First-principles data

| Formula | Case | Functional | Remark | (0/2−) thermodynamic transition level below the conduction band edge [eV] |
|---|---|---|---|---|
| O_i in low-density a-InGaZnO$_4$ (ρ = 5.53 g/cm³) | at a site where it rests at charge 0 as a peroxide ion, with O bonded to Zn at 1.96 Å, In at 2.13 Å, and O bonded to In at 2.18 Å, In at 2.24 Å, In at 2.33 Å | DFT (r2SCAN) | a learned potential made the glass; not checked against measurements, and a related check on crystals missed; the RPA puts such levels lower in energy; one site in one model; includes a lasting rearrangement of the glass | 0.64 |